DFT results

BaAgAs in P6_3/mmc, No. 194 by r2SCAN → net magnetization 0.00 μ_B/atom